crystal	symmetry	case	method	remark	result
NaSbTe2	P3m1	-	PBEsol	without LO-TO splitting	highest-frequency Γ mode without LO–TO splitting 181 cm⁻¹
VNb2CN2	P-3m1	-	MACE-MPA-0 (machine-learned potential)	-	wavenumber of the lowest-lying optical phonon at the Brillouin zone centre (negative if imaginary) 87.84 cm⁻¹
NbBi2O6	Pbca	-	PBEsol	-	density of electronic states g(E) within roughly 0.4 eV on either side of the Fermi level 0.427 states/eV per atom
RuCu3	C2/m	-	PET-OMat-S (machine-learned potential)	-	volume per atom 12.5 Å^3/atom
VSi5C5Sn	Cm	-	PBE	doubtful: it includes the strain energy of another functional's geometry	formation energy 0.24 eV/atom
GaAlSbBi	P3m1	+1.5% biaxial strain in the (0001) plane, other dimensions held	PBE	without LO-TO splitting	highest-frequency Γ mode without LO–TO splitting 291 cm⁻¹
K2RbSbCl6	Fm-3m	-	PBE	-	formation energy -1.51 eV/atom
ordered In0.5Al0.5Se	Cm	+1% uniaxial strain along [100]	PBE+D3(BJ)	-	volume per atom 23.7 Å^3/atom
Al2InGaS6	P-6m2	-	MACE-MPA-0 (machine-learned potential)	-	bulk modulus B0 80 GPa
ordered In0.5Ga0.5Se	P-6m2	on the lattice of InGaS2	LDA	-	mh* (harmonic average over directions) 0.272 m0
Li3MoI6	Fm-3m	at 15 GPa	PBEsol	-	volume per atom 24.8 Å^3/atom
InScY4N6	P-6m2	-	rVV10	-	electron band mass 0.29 m0
ordered Ge0.25Si0.75	R3m	-1% biaxial strain in the (0001) plane	PET-OMat-S (machine-learned potential)	-	volume per atom 20.8 Å^3/atom
Cs2SiCl2F4	I4/mmm	+1% biaxial strain in the (110) plane	PET-MAD-S 1.6 (machine-learned potential)	-	energy relative to the unstrained structure 0.109 meV atom⁻¹; average in-plane normal stress (+ tensile, − compressive) 0.113 GPa
Ge2SnTiO6	P4/mmm	-	PBE	-	mh* (harmonic average over directions) 1.468 m0
CaPbPt3O8	R3m	-	PBEsol	doubtful: it includes the strain energy of another functional's geometry	formation energy -1.08 eV/atom